Calculated properties

CoPtCuAl5, (110) surface slab, about 8 Å thick; MS-PBEl; computed electronic band gap 0.0 eV
hexagonal Sc3Pt2Ga3(10-10) surface (space group P-62m, No. 189), 18.3 Å film; r2SCAN+SOC; computed electronic band gap 0.0 eV
monoclinic CaBiS2Cl(100) surface (space group C2/m, No. 12), 19.7 Å film; HSE06; computed electronic band gap 2.0 eV
hexagonal SrCaSn (space group P-62m, No. 189); CAM-B3LYP; computed electronic band gap 3.2 eV
monoclinic CuMnBiSe3 (space group P2_1/m, No. 11); PBEsol (remark: not the ground state); computed electronic band gap 0.0 eV
orthorhombic HfV2P(100) surface (space group Cmcm, No. 63), 6.7 Å film; HSE06; computed electronic band gap 0.0 eV
orthorhombic InAlS2Se (space group Cmc2_1, No. 36); B1WC; computed electronic band gap 2.6 eV
ZrPd2O6 (space group P-31m); HISS; computed electronic band gap 3.7 eV
orthorhombic molybdenum mononitride (space group Cmcm, No. 63); vdW-DF-cx; computed electronic band gap 0.0 eV; vs experiment: MoN (phase not stated): band gap 0 eV (a metal, no gap)
hexagonal Ti6ZnTe2(10-10) surface (space group P-62m, No. 189), 18.3 Å film; HSE06; computed electronic band gap 0.0 eV
monoclinic Ge3SiC4(010) surface (space group Cm, No. 8), 16.3 Å film; r2SCAN; computed electronic band gap 0.0 eV
tetragonal Ti2NbCu12 (space group I4/m, No. 87); HSE06; computed electronic band gap 0.0 eV
tetragonal Ti8Al(001) surface (space group I4/mmm, No. 139), 5.9 Å film; PBEsol; computed electronic band gap 0.0 eV
orthorhombic In3Ga3P2As4 (space group C222, No. 21); evGW0@r2SCAN; computed electronic band gap 1.0 eV
ErCoSi2 (space group Cmcm); PBEsol+SOC; computed electronic band gap 0.0 eV
Mg5Pd (space group P4/mmm), (110) surface, 9.1 Å film; HSE06; computed electronic band gap 0.0 eV